Crystal & Symmetry & Case & Method & Result \\
\hline
Cu8 Ti3 & #12 & - & SevenNet-0 (machine-learned potential) & isotropic shear modulus μ (Hill approximation) 14.07 GPa; Hill Young's modulus E$_{H}$ 40.08 GPa; Poisson's ratio from the Hill-averaged bulk and shear moduli 0.424; longitudinal acoustic velocity (polycrystalline average) 3.759 km s⁻¹; v$_{t}$ (polycrystal) 1.365 km s⁻¹; Debye characteristic temperature from elastic data 196.1 K \\
Ag1 Ba1 Ga1 Mg1 & #160 & - & PET-OMAD-S (machine-learned potential) & isotropic shear modulus μ (Hill approximation) 14.12 GPa; Hill Young's modulus E$_{H}$ 37.11 GPa; single-crystal elastic constant C11 73.74 GPa; single-crystal elastic constant C12 28.40 GPa; single-crystal elastic constant C13 16.36 GPa; single-crystal elastic constant C33 44.23 GPa \\
Cd2 Hg1 Se3 & #44 & - & r2SCAN meta-GGA & isotropic shear modulus μ (Hill approximation) 14.71 GPa; Hill Young's modulus E$_{H}$ 40.26 GPa; Poisson's ratio from the Hill-averaged bulk and shear moduli 0.369; longitudinal acoustic velocity (polycrystalline average) 3.356 km s⁻¹; v$_{t}$ (polycrystal) 1.531 km s⁻¹ \\
Pb3CdTe4 & R-3m & - & GFN1-xTB (tight binding) & isotropic shear modulus μ (Hill approximation) 27.62 GPa; Hill Young's modulus E$_{H}$ 74.00 GPa; single-crystal elastic constant C11 116.2 GPa; single-crystal elastic constant C12 48.35 GPa; single-crystal elastic constant C13 67.25 GPa; single-crystal elastic constant C33 93.64 GPa \\
Ta3 Ti1 & #225 & - & EAM (force field) & isotropic shear modulus μ (Hill approximation) 59.41 GPa; Hill Young's modulus E$_{H}$ 158.7 GPa; single-crystal elastic constant C11 208.1 GPa; single-crystal elastic constant C12 137.3 GPa; single-crystal elastic constant C44 84.01 GPa; Poisson's ratio from the Hill-averaged bulk and shear moduli 0.336 \\
Ge1 Mg2 O4 Zn1 & #12 & - & MACE-MPA-0 (machine-learned potential) & isotropic shear modulus μ (Hill approximation) 53.45 GPa; Hill Young's modulus E$_{H}$ 142.0 GPa; Poisson's ratio from the Hill-averaged bulk and shear moduli 0.329; longitudinal acoustic velocity (polycrystalline average) 6.595 km s⁻¹; v$_{t}$ (polycrystal) 3.333 km s⁻¹; Debye characteristic temperature from elastic data 503.1 K \\
Be1 Cd1 Se3 Te1 Zn2 & #6 & - & SevenNet-0 (machine-learned potential) & isotropic shear modulus μ (Hill approximation) 15.73 GPa; Hill Young's modulus E$_{H}$ 42.96 GPa; Poisson's ratio from the Hill-averaged bulk and shear moduli 0.366; longitudinal acoustic velocity (polycrystalline average) 3.787 km s⁻¹; v$_{t}$ (polycrystal) 1.742 km s⁻¹; Debye characteristic temperature from elastic data 200.7 K \\
Ag5 Pd5 Sn2 & #25 & Pmm2-type order, 58% pairs of dissimilar atoms & MACE-MPA-0 (machine-learned potential) & isotropic shear modulus μ (Hill approximation) 30.81 GPa; Hill Young's modulus E$_{H}$ 83.79 GPa; total energy with respect to the Pmmm configuration with 67% unlike-atom pairs -0.797 meV atom⁻¹; Poisson's ratio from the Hill-averaged bulk and shear moduli 0.360; longitudinal acoustic velocity (polycrystalline average) 3.672 km s⁻¹; v$_{t}$ (polycrystal) 1.718 km s⁻¹ \\
Si4 V1 & #229 & - & MACE-MPA-0 (machine-learned potential) & isotropic shear modulus μ (Hill approximation) 51.88 GPa; Hill Young's modulus E$_{H}$ 135.0 GPa; single-crystal elastic constant C11 137.8 GPa; single-crystal elastic constant C12 100.5 GPa; single-crystal elastic constant C44 99.75 GPa; Poisson's ratio from the Hill-averaged bulk and shear moduli 0.301 \\
Mg1 Pb2 S1 Se1 Te1 & #8 & - & MACE-MPA-0 (machine-learned potential) & isotropic shear modulus μ (Hill approximation) 17.92 GPa; Hill Young's modulus E$_{H}$ 46.01 GPa; Poisson's ratio from the Hill-averaged bulk and shear moduli 0.284; longitudinal acoustic velocity (polycrystalline average) 2.996 km s⁻¹; v$_{t}$ (polycrystal) 1.646 km s⁻¹; Debye characteristic temperature from elastic data 179.2 K \\
LuCo2Ni & P4/mmm & - & PET-OMat-S (machine-learned potential) & isotropic shear modulus μ (Hill approximation) 47.21 GPa; Hill Young's modulus E$_{H}$ 125.8 GPa; single-crystal elastic constant C11 169.4 GPa; single-crystal elastic constant C12 125.7 GPa; single-crystal elastic constant C13 99.26 GPa; single-crystal elastic constant C33 151.4 GPa \\
C2 N2 Te3 & #62 & - & DFT-LDA & isotropic shear modulus μ (Hill approximation) 7.96 GPa; Hill Young's modulus E$_{H}$ 20.24 GPa; Poisson's ratio from the Hill-averaged bulk and shear moduli 0.271 \\
Mg6FeCoC8 & P-1 & - & PET-OMat-S (machine-learned potential) & isotropic shear modulus μ (Hill approximation) 50.69 GPa; Hill Young's modulus E$_{H}$ 123.7 GPa; Poisson's ratio from the Hill-averaged bulk and shear moduli 0.221; longitudinal acoustic velocity (polycrystalline average) 6.684 km s⁻¹; v$_{t}$ (polycrystal) 4.003 km s⁻¹; Debye characteristic temperature from elastic data 580.8 K \\
Ag1 Ba1 Bi1 & #194 & - & GGA-PBEsol & isotropic shear modulus μ (Hill approximation) 24.84 GPa; Hill Young's modulus E$_{H}$ 61.66 GPa; single-crystal elastic constant C11 94.19 GPa; single-crystal elastic constant C12 35.84 GPa; single-crystal elastic constant C13 21.03 GPa; single-crystal elastic constant C33 44.23 GPa \\
Cu1 Mg1 Rb1 Te2 & #119 & - & GGA-PBEsol & isotropic shear modulus μ (Hill approximation) 13.09 GPa; Hill Young's modulus E$_{H}$ 33.51 GPa; single-crystal elastic constant C11 60.25 GPa; single-crystal elastic constant C12 9.21 GPa; single-crystal elastic constant C13 13.92 GPa \\
Ba1 Rb2 S4 Zn2 & #2 & P$\bar{1}$-type order, 50% pairs of dissimilar atoms & PET-MAD-S 1.6 (machine-learned potential) & isotropic shear modulus μ (Hill approximation) 13.85 GPa; Hill Young's modulus E$_{H}$ 35.22 GPa; highest Γ-point phonon frequency of the simulation cell 325.6 cm⁻¹; energy difference ΔE with respect to the C2/m ordered configuration 22.51 meV atom⁻¹; Poisson's ratio from the Hill-averaged bulk and shear moduli 0.271; longitudinal acoustic velocity (polycrystalline average) 3.449 km s⁻¹ \\